Within r2SCAN meta-GGA, SrCaIn4O8 (#160) (at 600 K) is found to have a median mean free path of heat-carrying phonons of 30 nm, a median group speed of heat-conducting phonon modes of 2.5 km s⁻¹ and a median heat-carrier lifetime of 9.6 ps.

P-type carriers in C2H8Li2N10O3 (#2) was studied in r2SCAN + spin-orbit coupling (remark: The holes are so heavy that they may hop rather than move in bands, which the calculation assumes), where its thermoelectric power at 900 K and a carrier density of 1e+18 cm⁻³ equals 779 uV/K, its thermoelectric power at 900 K and a carrier density of 1e+19 cm⁻³ equals 581 uV/K, its thermoelectric power at 900 K and a carrier density of 1e+20 cm⁻³ equals 382 uV/K and its thermoelectric power at 900 K and a carrier density of 1e+21 cm⁻³ equals 181 uV/K.

Within r2SCAN meta-GGA, Ca2MoO5 (#5) is found to have a refractive index for light polarized along the b axis of 1.819, a refractive index with the optical electric field at polar angle 36° from the z-axis and azimuthal angle 0° from the x-axis of 1.870 and a refractive index with the optical electric field at polar angle 54° from the z-axis and azimuthal angle 180° from the x-axis of 1.957.

Sr5Bi2Te2S6 (#164) was studied in r2SCAN+rVV10, where its √⟨u²⟩ per Cartesian component for Sr at 298 K equals 0.092 angstrom, its √⟨u²⟩ per Cartesian component for Bi at 298 K equals 0.118 angstrom, its √⟨u²⟩ per Cartesian component for Te at 298 K equals 0.108 angstrom and its √⟨u²⟩ per Cartesian component for S at 298 K equals 0.097 angstrom.

P-type carriers in anti-K2NiF4-type K4OBr2 was studied in r2SCAN + spin-orbit coupling, where its thermoelectric power at 600 K and a carrier density of 1e+18 cm⁻³ equals 777 uV/K, its thermoelectric power at 600 K and a carrier density of 1e+19 cm⁻³ equals 578 uV/K, its thermoelectric power at 600 K and a carrier density of 1e+20 cm⁻³ equals 380 uV/K and its thermoelectric power at 600 K and a carrier density of 1e+21 cm⁻³ equals 182 uV/K.

MgPt3O6 (#65) was studied in r2SCAN meta-GGA, where its frequency ω of the strongest infrared-active mode equals 631 cm⁻¹, its IR intensity of the most intense mode equals 1661 km/mol, its combined IR intensity of all vibrational modes equals 4241 km/mol and its maximum polar-mode LO frequency ωLO equals 737 cm⁻¹.

Electron transport in PbPdF4 (#140) was studied in r2SCAN + spin-orbit coupling (remark: The undoped crystal's own electrons and holes change the coefficient by 10 μV/K or more up to 10¹⁸ per cm³ at 900 K, and the second set's often at heavier doping and lower temperature too. Those values hang on the gap, and on giving electrons and holes the same relaxation time. r2SCAN usually makes a gap too narrow. HSE06 gives these bands a gap of 2.87 eV), where its thermoelectric power at 300 K and a carrier density of 1e+18 cm⁻³ equals -512 uV/K, its thermoelectric power at 300 K and a carrier density of 1e+19 cm⁻³ equals -316 uV/K, its thermoelectric power at 300 K and a carrier density of 1e+20 cm⁻³ equals -140 uV/K and its thermoelectric power at 300 K and a carrier density of 1e+21 cm⁻³ equals -56 uV/K.

Cs2UO2Se2 (#12) was studied in r2SCAN+rVV10, where its r.m.s. amplitude of vibration of cesium parallel to the a axis at 298 K equals 0.132 angstrom, its b-axis RMS displacement of Cs at 298 K equals 0.142 angstrom, its rms vibrational amplitude of cesium in the c direction at 298 K equals 0.143 angstrom, its r.m.s. amplitude of vibration of uranium parallel to the a axis at 298 K equals 0.103 angstrom, its b-axis RMS displacement of U at 298 K equals 0.088 angstrom and its rms vibrational amplitude of uranium in the c direction at 298 K equals 0.110 angstrom.